Calculated properties

Task: estimate the r²SCAN+rVV10 result for CuPuOS [P4/nmm, No. 129] (remark: the magnetic order is undecided).
Answer: net magnetic moment 1.2 μB per atom

Q: What does r2SCAN give for La₃SbN [Pm-3m, No. 221]?
A: The shear modulus is 42 GPa and the Young's modulus is 108 GPa.

Task: estimate the HSE06 result for ScSnS₂Br [Pnma, No. 62].
Answer: calculated least direct gap 2.49 eV and calculated band gap with spin-orbit coupling 2.49 eV

Q: What does r2SCAN give for beta-molybdenum diboride (01-15)?
A: The work function is 4.4 eV.

Task: estimate the r²SCAN+rVV10 result for NiPt₂AgAu [Cmmm, No. 65].
Answer: volume 15 Å³ per atom

Q: What does RPBE give for InZr₂AsS₂ (0001) [P-3m1, No. 164] (slab: large)?
A: The adsorption energy of CO by RPBE is 0.02 eV.

Task: estimate the r2SCAN result for RaNbO₃ (1 1 1) [Pm-3m, No. 221].
Answer: surface energy 1.4 J/m²

Q: What does r2SCAN give for Na3LiMo6Se8 [P-1]?
A: The bulk modulus is 48 GPa.

Task: estimate the r²SCAN+rVV10 result for the V_Sn× defect in tin telluride [Pnma, No. 62] (at the Sn-rich extreme).
Answer: formation energy 1.1 eV

Task: estimate the r2SCAN result for NaGaSi [P4/nmm, No. 129].
Answer: volume 21 Å³ per atom

Q: What does r2SCAN give for La3Lu3MoSb2 [P-62m]?
A: The shear modulus is 34 GPa and the Young's modulus is 86 GPa.

Task: estimate the r2SCAN result for the (11-22) surface of Ca6RhCu5As6 [P-62m].
Answer: adsorption energy of whole CH4 in r2SCAN -0.20 eV